compound	space group	functional	mixing energy relative to CuAlO2 and AgAlO2 in the R-3m structure [meV/atom]
monoclinic CuAgAl2O4	P2/m	RPA@r2SCAN	7.100